FrYS4 (P4/nbm)
functional: r2SCAN+rVV10
calculated band gap: 1.4 eV

Mg2HfS4 (P4122)
functional: r2SCAN meta-GGA
formation energy: -1.7 eV/atom

La5Au2Si2 (Cmce)
functional: r2SCAN meta-GGA
volume: 28 Å³/atom

NbW3Mo8 (Cmmm)
functional: r2SCAN meta-GGA
states at the Fermi level: 0.47 per eV per atom

LiNpO2(PO4) (P-1)
functional: r2SCAN shifted to the HSE06 gap
refractive index at long wavelengths: 1.76
electronic permittivity: 3.09
refractive index at 589 nm: 1.79
birefringence at long wavelengths: 0.055
birefringence at 589 nm: 0.051
Abbe number: 37

Ni2CoBr6 (C2/m)
functional: r2SCAN+U+rVV10
electron mass within layers: 6.3 m_e
electron density of states mass: 12 m_e
effective density of conduction states at 300 K: 1.1e+21 per cm³
distance to the next conduction band of its spin: 0.00 eV
hole mass: 2.5 m_e
hole mass within layers: 1.7 m_e

HfPtZn11 (C2/m)
functional: r2SCAN meta-GGA
states at the Fermi level: 0.26 per eV per atom

Pd12AuSn3 (P4/mmm)
functional: r2SCAN meta-GGA
mean interband ε2 from 800 to 2500 nm: 53

LuRhGe (Pnma)
functional: r2SCAN meta-GGA
shear modulus: 65.1 GPa
Young's modulus: 169 GPa
Poisson ratio: 0.30
density: 10.9 g/cm³
hydrostatic bulk modulus: 138 GPa
universal anisotropy index: 0.26

Ba3La3MgSe8 (R-3m)
functional: r2SCAN+rVV10
colour CIELAB (L*): 47
colour CIELAB (a*): 0.00
colour CIELAB (b*): -9
colour CIELAB (C*): 9

FeCoNi6 (P4/mmm)
functional: r2SCAN meta-GGA
nearest neighbours (Co–Ni): 2.47 Å
nearest neighbours (Ni–Ni): 2.47 Å
nearest neighbours (Fe–Ni): 2.48 Å

C26H18Cl6FeN10S2 (P-1)
functional: r2SCAN+rVV10
volume: 12 Å³/atom